First-principles data

* Sr$_3$Pt$_3$P$_8$ (I$\bar{4}$3m): r²SCAN magnetic moment per atom 0.00 μB per atom
* BaRu2Si2 (Fddd): r²SCAN magnetic moment per atom 0.00 μB per atom
* Na$_2$InHf$_2$N$_4$F (R$\bar{3}$m): HSE06 magnetic moment per atom 0.00 μB per atom
* Zr4BeB3N2 (R3m): r²SCAN magnetic moment per atom 0.00 μB per atom